First-principles data

r2SCAN+rVV10 gives an inhibitor layer of aniline (bound by aniline → C6H6N* + ½ H2) on Rh(111) (clean surface) (0.99 nm² periodic slab, molecular surface concentration 1.0 nm⁻²) a surface coverage θ from the molecules' van der Waals radii of 0.39, a widest opening diameter of 4.9 Å and a mean molecular height above the surface, measured to the topmost atom of 2.7 Å. r2SCAN+rVV10 predicts that an inhibitor layer of FC6H4NH2 (bound by FC6H4NH2 + OH* → C6H5NF* + H2O) on non-crystalline HfO2 with 6.7 surface OH groups per square nanometer (1.19 nm² periodic slab, molecular surface concentration 0.8 nm⁻²) (remark: one patch of a glass that a learned potential made) has a surface coverage θ from the molecules' van der Waals radii of 0.29, a widest opening diameter of 7.8 Å and a mean molecular height above the surface, measured to the topmost atom of 3.0 Å. r2SCAN+rVV10 predicts that an inhibitor layer of diethyl disulfide (bound by Et2S2 → 2 C2H5S*) on Cu(111) (clean surface) (1.48 nm² periodic slab, molecular surface concentration 0.7 nm⁻²) has a surface coverage θ from the molecules' van der Waals radii of 0.30, a widest opening diameter of 7.5 Å and a mean molecular height above the surface, measured to the topmost atom of 4.2 Å.